Calculated properties

| Formula | Symmetry | Method | Mean electron effective mass [m_e] |
|---|---|---|---|
| Ac₂H₂TeS | P3̄m1, No. 164 | r²SCAN | 0.37 |